Crystal  Space group  Case  Method  Remark  Result
GaN (gallium mononitride)  -  Siᵢ, defects of charge +4, no scattering by free electrons or holes, mean over crystal directions  r2SCAN + T-matrix and Boltzmann transport  this method missed its lab check on dopants that give free carriers; the defect's scattering is probably a little low  defect density required to reduce the lattice thermal conductivity by 10% at 300 K 2.1e+18 cm^-3; defect density required to reduce the lattice thermal conductivity by 50% at 300 K 3.2e+19 cm^-3
4H-carborundum  -  S(C), 4H, hexagonal carbon site, +2 charge state, electron-phonon scattering neglected, isotropic average  PBEsol (partly with r2SCAN force constants) + T-matrix and Boltzmann transport  the same calculation in r2SCAN missed its lab check on dopants that give free carriers; the defect's scattering is probably a little low  defect density required to reduce the lattice thermal conductivity by 10% at 300 K 1.2e+19 cm^-3; defect density required to reduce the lattice thermal conductivity by 50% at 300 K 2.5e+20 cm^-3
α-Al2O3  R-3c  Fe on Al's site, charge +2, 3 unpaired electrons, no free-carrier scattering, averaged over directions  r2SCAN + T-matrix and Boltzmann transport  this method missed its lab check on dopants that give free carriers; the defect's scattering is probably a little low; leaves out scattering by the defect's spin or reorientation  defect density required to reduce the lattice thermal conductivity by 10% at 300 K 6e+19 cm^-3